DFT results

Q: What does r²SCAN give for the (112) face of Ca-Zn-In compound CaZn2In2 (I4/mmm, No. 139)?
A: The surface energy σ is 0.69 J/m2.

Task: estimate the r²SCAN result for the (130) face of barium manganese gallium arsenide Ba2Mn3GaAs4 (C222, No. 21).
Answer: surface energy σ 0.61 J/m2

Q: What does r²SCAN give for the (110) face of strontium lanthanum aluminum oxide Sr6La2Al4O15 (C2, No. 5)?
A: The surface energy σ is 1.13 J/m2.

Task: estimate the r²SCAN result for the (110) face of lithium iridium arsenide Li2IrAs (F-43m, No. 216).
Answer: surface energy σ 0.35 J/m2

Task: estimate the r²SCAN result for the (01-12) face of chromium technetium carbide Cr3Tc2C4 (R3m, No. 160) (no spin).
Answer: surface energy σ 2.86 J/m2

Q: What does r²SCAN give for the (011) face of Gd-Mn-Ni-Cu compound GdMnNiCu3 (Amm2, No. 38)?
A: The surface energy σ is 1.46 J/m2.

Q: What does r²SCAN give for the (010) rubidium bismuth molybdate surface (P21/c, No. 14)?
A: The surface energy σ is 0.25 J/m2.

Task: estimate the r²SCAN result for the (114) face of Nb-W compound NbW3 (Immm, No. 71).
Answer: surface energy σ 3.55 J/m2